single Ru_ad on clean MoO3(010) (α phase), unreacted with the surface; r2SCAN+rVV10 (remark: this method missed its lab check); binding energy against the free atom (positive if bound): 3.79 eV
single Ta adatom on clean Ge(100)-p(2×2) with buckled dimers, including any reaction with the surface; HSE06+D3(BJ)//r2SCAN+rVV10 (remark: the same calculation in r2SCAN+rVV10 missed its lab check; may include a change of the surface itself; it reacts with the surface, and a lower structure may well be missing); binding energy against the free atom (positive if bound): 6.49 eV
single In adatom on a free monolayer of MoS2, with one top S in 16 missing, unreacted with the surface; rev-vdW-DF2 (remark: the same calculation in r2SCAN+rVV10 missed its lab check); binding energy against the free atom (positive if bound): 2.46 eV
single Ti_ad on clean Al2O3(0001) (α phase), unreacted with the surface; PBEsol (remark: the same calculation in r2SCAN+rVV10 missed its lab check); binding energy against the free atom (positive if bound): 3.62 eV
a single Ru adatom on Ag(111), unreacted with the surface; RPBE (remark: the same calculation in r2SCAN+rVV10 missed its lab check); binding energy against the free atom (positive if bound): 1.96 eV
single Ti adatom on uncoated AlN(10-10), unreacted with the surface; r2SCAN+rVV10 (remark: this method missed its lab check); binding energy against the free atom (positive if bound): 3.65 eV
atomic Fe on single-layer graphene (isolated adatom), unreacted with the surface; rev-vdW-DF2 (remark: the same calculation in r2SCAN+rVV10 missed its lab check); binding energy against the free atom (positive if bound): 0.86 eV
single Au adatom on Ru(0001), with a quarter layer of O in hcp hollows (2×2), unreacted with the surface; PBEsol (remark: the same calculation in r2SCAN+rVV10 missed its lab check); binding energy against the free atom (positive if bound): 3.14 eV
single Ir adatom on α-cristobalite SiO2(101) with 4.9 Si-H per nm², including any reaction with the surface; r2SCAN+rVV10 (remark: this method missed its lab check; may include a change of the surface itself; it reacts with the surface, and a lower structure may well be missing); binding energy against the free atom (positive if bound): 3.55 eV
a single Ni adatom on Al(111), unreacted with the surface; RPBE (remark: the same calculation in r2SCAN+rVV10 missed its lab check); binding energy against the free atom (positive if bound): 3.66 eV
Au/H/Si(100)-(2×1) (single Au adatom, one H per dimer atom), including any reaction with the surface; PBEsol (remark: the same calculation in r2SCAN+rVV10 missed its lab check; it reacts with the surface, and a lower structure may well be missing); binding energy against the free atom (positive if bound): 2.30 eV
a single Cu adatom on monolayer 1T-PtSe2, unreacted with the surface; PBEsol (remark: the same calculation in r2SCAN+rVV10 missed its lab check); binding energy against the free atom (positive if bound): 2.16 eV
single Ni adatom on the Co(0001) surface, unreacted with the surface; r2SCAN+rVV10 (remark: this method missed its lab check); binding energy against the free atom (positive if bound): 3.78 eV
lone molybdenum adatom on otherwise adsorbate-free β-Mo2N(001), unreacted with the surface; RPBE (remark: the same calculation in r2SCAN+rVV10 missed its lab check); binding energy against the free atom (positive if bound): 3.28 eV
a single Mo adatom on bare GaAs(110), including any reaction with the surface; HSE06+D3(BJ)//r2SCAN+rVV10 (remark: the same calculation in r2SCAN+rVV10 missed its lab check; it reacts with the surface, and a lower structure may well be missing; the program warned about an electronic state); binding energy against the free atom (positive if bound): 2.92 eV
one Pd atom on an otherwise adsorbate-free monoclinic HfO2(-111) slab, unreacted with the surface; HSE06+D3(BJ)//r2SCAN+rVV10 (remark: the same calculation in r2SCAN+rVV10 missed its lab check); binding energy against the free atom (positive if bound): 1.91 eV
a single Al adatom on bare WC(0001), ending in W, unreacted with the surface; r2SCAN+rVV10 (remark: this method missed its lab check); binding energy against the free atom (positive if bound): 3.40 eV
single Ir adatom on uncoated TiC(100), unreacted with the surface; RPBE (remark: the same calculation in r2SCAN+rVV10 missed its lab check); binding energy against the free atom (positive if bound): 4.39 eV
a single Al adatom on bare ZrN(100), unreacted with the surface; RPBE (remark: the same calculation in r2SCAN+rVV10 missed its lab check); binding energy against the free atom (positive if bound): 2.69 eV
Ag on 1L 1T-HfS2 (one adsorbed atom), unreacted with the surface; r2SCAN+rVV10 (remark: this method missed its lab check); binding energy against the free atom (positive if bound): 1.48 eV
single In adatom on the Ta(110) surface, unreacted with the surface; PBEsol (remark: the same calculation in r2SCAN+rVV10 missed its lab check); binding energy against the free atom (positive if bound): 3.09 eV
single platinum adatom on the bare NiSi(010) surface indexed in the Pnma setting with b as the smallest lattice parameter, including any reaction with the surface; r2SCAN+rVV10 (remark: this method missed its lab check; may include a change of the surface itself; it reacts with the surface, and a lower structure may well be missing; the thin slab distorts; the surface is metastable, as it has a lower form); binding energy against the free atom (positive if bound): 7.11 eV
isolated Ta adatom on the clean, Ti-terminated TiN(111) surface, unreacted with the surface; PBEsol (remark: the same calculation in r2SCAN+rVV10 missed its lab check; includes a change of the slab's own moment; the slab's magnetism may be an artefact); binding energy against the free atom (positive if bound): 6.62 eV
single Sb adatom on the W(110) surface, unreacted with the surface; r2SCAN+rVV10 (remark: this method missed its lab check); binding energy against the free atom (positive if bound): 4.93 eV